First-principles data

| formula | space group | system | functional | remark | result |
|---|---|---|---|---|---|
| Y,H-codoped monoclinic Hf₀.₅Zr₀.₅O₂ (P21/c) with Y on 6.25% of cation sites and H on 3.12% of anion sites | - | no applied stress, one SQS realization with cell contents Hf₁₅Zr₁₅Y₂O₆₂H₂ | r2SCAN+rVV10 | - | average AIM (Bader) charge of Y 2.22 e; average AIM (Bader) charge of Hf 2.72 e; average AIM (Bader) charge of Zr 2.68 e; average AIM (Bader) charge of O -1.36 e; average AIM (Bader) charge of H -0.64 e |
| Ni on the Sc sublattice at the Σ5 (310)[001] symmetric tilt GB of Cu3Au-type Al₃Sc | - | areal solute density 1/1.06 nm⁻² | r2SCAN | not checked against measurements; the solute relaxes over 1 Å off that site | lowest segregation energy, referenced to a substitutional site in bulk Al₃Sc (negative values favour segregation) -1.22 eV |
| Si₂N₂O | Cmc2₁, #36 | substitutional Co on the Si site (Co_Si), charge -1, spin 2, about C1 symmetry, nucleus: Si with 1 O at 1.63 Å and 3 N at 1.68 to 1.73 Å, 3.01 Å from the atom with the most spin | r2SCAN on HSE06 geometries | - | atomic spin population (Voronoi partitioning) 0.010 electrons |
| GaN(0001) surface with F at three-quarter coverage with respect to the top Ga layer | - | recoil ejection of F from the surface, 1.05 nm² slab at 0 K, outermost F launched along the outward normal, 1 bond to substrate Ga | RPBE on r2SCAN geometries | not checked against measurements | rigid dissociation energy for loss of neutral F (no atoms relaxed) 5.25 eV |
| cubic Y₂O₃ | Ia-3, #206 | Ge–H defect pair (Ge_Y–Hᵢ), charge -1, spin 1/2, on the Y site with 6 O at a mean 2.28 Å, about C1 symmetry, nucleus: Y with 6 O at 2.13 to 2.37 Å, 3.42 Å from the atom with the most spin | r2SCAN on HSE06 geometries | this charge is never the stable one | atomic spin population (Voronoi partitioning) 0.037 electrons |
| chlorinated α-Al₂O₃(0001) (5.1 terminal Cl/nm², 5.1 bridging OH/nm²) | - | surface Al atom (bonded to 3 O and 2 Cl; 1.9 Å below the adsorbate-free surface's top heavy atom) beside the adsorbed product of the step O-H* + Zr(NMe2)4 → O-Zr(NMe2)3* + HNMe2, adsorption density 0.73 nm⁻² | PBEsol ΔSCF on r2SCAN+rVV10 geometries | its lab check passed, but had no case like this; its calibration, in a metal, may not carry over; the product may have lower forms | Al 2p3/2 core ionization energy (relative to the vacuum level of the surface with no adsorbate, calibrated using one experimental peak) 81.03 eV |
| supported Zn_6 cluster on bare InP(110) | - | most stable structure that is 3D or stands on the surface | r2SCAN+rVV10 | - | shortest intracluster Zn–Zn distance 2.37 angstrom; nearest-neighbor distance to a surface P atom 2.31 angstrom; q_B(cluster) 1.27 e; net spin magnetization of the cluster by Hirshfeld partitioning 0.0 Bohr magnetons; adhesion energy relative to the free cluster frozen in its supported geometry (positive = bound) 6.23 eV |
| Al_2 adsorbed on the (2×1) O/W(110) surface with 0.50 ML O in triply coordinated sites | - | energetically lowest form found, including reactive binding to the surface | r2SCAN+rVV10 | this method missed its lab check; it reacts with the surface, and a lower structure may well be missing | energy gain per atom on clustering of isolated adatoms (positive if clustering is favourable) 0.62 eV; ΔE per atom relative to bulk metal -0.23 eV; energy released per atom on forming the adsorbed cluster from free gas-phase atoms (positive if exothermic) 3.97 eV |
| α-cristobalite SiO₂(101) with a single-silanol density of 4.9 nm⁻² | - | band of the O-H stretch of OH bonded to Hf and Si (one mode per cell) at the reacting site after the step O-H* + Hf(NEt2)4 → O-Hf(NEt2)3* + HNEt2, supercell cross-section 1.6 nm² | r2SCAN+rVV10 | not checked against measurements; the product may have lower forms | I_IR per cell (E ⊥ surface) 24 km/mol |
| amorphous Ga-Zn-O with Ga:Zn = 2:1 | - | O atom (bonded to 2 Ga and 1 Zn; 3.41 Å from the defect) at an O vacancy (charge +2; the missing O was bonded to 2 Ga and 1 Zn; nearest metals Zn at 1.7 Å, Ga at 2.2 Å, Ga at 2.6 Å, Ga at 3.1 Å and Zn at 3.1 Å) | HSE06 on r2SCAN geometries | such values missed their lab check; a learned potential made the glass; includes a lasting rearrangement of the glass | C_Q (e²qQ/h) of ¹⁷O 5.47 MHz |
| HCHO(ads) → CH₂(ads) + O(ads) on Al-terminated NiAl(100) | - | - | rev-vdW-DF2 | not checked against measurements | reaction energy with each species adsorbed separately -1.35 eV |
| zinc-blende ZnSe | F-43m, #216 | substitutional F on the Se site (F_Se), net charge +1, off-centre F in the optimised geometry | r2SCAN | rough, as a distortion around the defect is nearly unstable | F self-force constant along the softest principal axis 1.4 eV/Å²; middle eigenvalue of the on-site force-constant matrix of F 3.1 eV/Å²; on-site spring constant k_max of fluorine in the direction of greatest stiffness 7.4 eV/Å² |
| an NbOI2-type monolayer of NbOClBr (Cl and Br on alternate bridges, with the metals paired across Cl) | - | relaxed from a polar start | HSE06 on r2SCAN+rVV10 geometries | not checked against measurements | valence band maximum relative to the vacuum above (at 0.25 of the way from X to S) -6.697 eV; Y-point conduction-band minimum (CBM) measured from the upper-surface vacuum level -4.856 eV |
| CdTe | F-43m, #216 | N_Te substitutional defect at a 30° Shockley partial with Te core, b = 1/6⟨112⟩, ξ ∥ ⟨110⟩, slip plane (111), lowest-energy core configuration found, one defect every 18.5 Å along the line | HSE06 on r2SCAN geometries | not checked against measurements | thermodynamically stable defect charge state at the core, E_F at 57% of the band gap above the VBM 1 e; ground-state charge of the defect in bulk material away from the dislocation, Fermi level 57% of the gap above the valence band edge -1 e |
| aqueous-phase scission of the germanium–silicon bond in Ge(SiH₃)(OH)₂-SiH₃ (a molecular model for SiGe) by HF | - | 1 further explicit water, etchant at 1 mol/L, direct path with no adduct | PBE0-D3(BJ)/SMD//B3LYP-D4 | this method missed its lab check | Gibbs energy change ΔG for forming the prereaction complex from the separated reactants at 25 °C 13.7 kJ/mol; G(TS) − G(separated reactants) at 25 °C for forming Ge-F, breaking Ge-Si and transferring H 186.9 kJ/mol; Gibbs free energy of the product complex relative to the separated reactants at 25 °C -9.7 kJ/mol |
| cubic ZnS | - | interstitial Li (Liᵢ) | r2SCAN with HSE06 band edges | a lower state may be missing | q_max (stable charge states) 1 e; lower limit of the stable charge states 0.00 e |
| wurtzite AlN | P63mc | Zr on Al's site next to Zr on Al's site, in its lowest form at each charge | DD-r2SCAN | not checked against measurements | ΔV_rel (q = -1, E_F = E_V) 19.3 Å3; relaxation volume of the defect with charge -1, electron chemical potential at the CBM 12.3 Å3; gradient of formation energy against tensile biaxial strain, (001) plane, charge -1, p-type limit (E_F at VBM) -721 meV/%; lowest slope of formation energy vs. tensile strain among defect orientations, uniaxial stress along [100], charge -1, Fermi level at the valence band maximum -289 meV/%; maximum strain derivative of the defect formation energy over orientations, uniaxial tension along [100], charge state -1, Fermi level at the VBM -241 meV/% |
| single Cl adatom on the Pd(100) surface | - | - | transition-state theory on PBEsol | the same calculation in r2SCAN+rVV10 missed its lab check on barriers | adatom hop rate per path along the easy diffusion direction at 25 °C 1.4e+08 s⁻¹; adatom hop rate per path along the easy diffusion direction at 100 °C 9.9e+08 s⁻¹; adatom hop rate per path along the easy diffusion direction at 250 °C 8.9e+09 s⁻¹; adatom hop rate per path along the easy diffusion direction at 400 °C 3e+10 s⁻¹ |
| zinc-blende GaAs | F-43m | B on Ga's site next to O on As's site, charge 0, spin 1/2, about C3v symmetry, nucleus: As with 1 B at 2.06 Å and 3 Ga at 2.47 to 2.49 Å, 2.06 Å from the atom with the most spin, mean of 3 alike | HSE06 | this charge is never the stable one | ⁷⁵As nuclear quadrupole coupling constant 5.34 MHz; electric field gradient asymmetry parameter 0.27; atomic spin population (Voronoi partitioning) 0.001 electrons; s-orbital spin population in the atom's PAW sphere -0.002 electrons; site-projected net spin of p character (PAW sphere) -0.019 electrons; d-orbital spin population in the atom's PAW sphere 0.009 electrons |
| decomposition of O₃* to O₂* + O* over Rh(211) in the presence of coadsorbed cyclopentadienyl (Cp) at 1.7 nm⁻² | - | cell cross-section 1.78 nm^2 | rev-vdW-DF2 | not checked against measurements; an adsorbed state may be short-lived; it may split as it lands; the search may have missed a lower arrangement of the layer | reaction energy with each species adsorbed separately -2.86 eV |
| amorphous In-Zn-O with In:Zn = 1:3 | - | O atom (bonded to 1 In and 3 Zn; 2.88 Å from the defect) at an O vacancy holding one H (charge +1; as H on metal; the missing O was bonded to 1 In and 3 Zn; nearest metals Zn at 1.8 Å, In at 2.1 Å, Zn at 2.5 Å, Zn at 2.6 Å and Zn at 2.9 Å) | r2SCAN | such values missed their lab check; a learned potential made the glass | C_Q (e²qQ/h) of ¹⁷O 2.52 MHz; quadrupolar asymmetry parameter η_Q 0.60 |
| reaction SiIN(CH₃)₂* → N(CH₃)₂* + SiI* on Si/Ti-terminated C54-TiSi₂(131) (axes a < b < c) | - | - | harmonic transition-state theory on optB88-vdW//rev-vdW-DF2 | the same calculation in rev-vdW-DF2 missed its lab check on barriers; the barrier may be far too high, as the path may not begin at the reactant's lowest pose | log10(k_rev/s⁻¹) at 300 °C, per site at unit coverages -1.1 |
| ZnO | P63mc | cleavage on the (0001) plane, wurtzite structure, cut between atomic planes 1.98 Å apart, with Zn outermost on one side and O on the other | r2SCAN | on a k-mesh that may miss the band edges | calculated bandgap at a rigid opening displacement of 0.15 Å 1.03 eV; calculated bandgap at a rigid opening displacement of 0.3 Å 0.66 eV; calculated bandgap at a rigid opening displacement of 0.45 Å 0.27 eV; calculated bandgap at a rigid opening displacement of 0.6 Å 0.00 eV; calculated bandgap at a rigid opening displacement of 0.8 Å 0.00 eV; calculated bandgap at a rigid opening displacement of 1.05 Å 0.00 eV |
| amorphous oxide with a metal composition of In:Ga:Zn = 3:2:1 | - | Zn atom (neighbours O at 1.93, 1.95, 2.00 and 2.02 Å; nearest metal Ga at 3.14 Å), sample 7, generated by quenching, no defect introduced | r2SCAN ΔSCF | not checked against measurements; a learned potential made the glass | zinc 2p core-level binding energy minus its mean value in the film without defects 0.32 eV |